Simulation summary

We ran r²SCAN on ilmenite NaBiO3 and found that its density is 6.49 g/cm³, its energy above competing phases is -20 meV/atom and its cohesive energy is 3.65 eV/atom. Experimentally, it has a density of 6.5 g/cm³ (given as relative density).